{"formula": "clean Ge(100)-p(2×2) surface with asymmetric dimers", "case": "N atom (in C9H17N2Zr; bonded to 2 C and Zr, and to Ge of the surface) of the adsorbed product of the step ZrCp(NMe2)3 → Zr(C5H5)(NMe2)2* + NMe2*, coverage 0.78 per nm²", "xc": "r²SCAN+rVV10", "remark": "the product may have lower forms", "shortest N-C bond distance [angstrom]": 1.47, "length of the longest nitrogen–carbon bond [angstrom]": 1.48, "d(N–Zr) [angstrom]": 2.32, "nitrogen–germanium bond distance to the surface [angstrom]": 2.01, "z − z(top heavy atom of the adsorbate-free surface) [angstrom]": 1.3}
{"formula": "Si2Cl6 on clean β-Si3N4(0001)", "case": "coverage 0.67 per nm², reacted: split into Si2Cl4 (on N and Si) and 2 × Cl (on Si), 3 Si-Cl bonds opened and 1 Si-Cl bond formed", "xc": "r²SCAN+rVV10", "remark": "not checked against measurements; the surface is metastable, as it has a lower form; other products may be lower", "reactive adsorption energy E_ads vs. gas-phase adsorbate (more negative = stronger binding) [eV]": -7.29}